Computed values

We ran DFT (PBEsol) on a Cd$_{2}$PI(11$\bar{2}$0) slab (P3m1, #156) (8.7-Å-thick slab) and found that its surface energy is 0.25 J/m2. When a fct CoPt(1 1 0) slab (7.6-Å-thick slab) is calculated with PET-OMat-S (machine-learned potential), the surface energy is 2.18 J/m2. When the (010) surface of CoFe (Cmmm) (4.0 Å film) is calculated with PET-OMat-S (machine-learned potential), the surface energy is 2.28 J/m2. We ran DFT (PBEsol) on the (010) surface of In3AsSb2 (Imm2) (20.3 Å film) and found that its surface energy is 0.45 J/m2.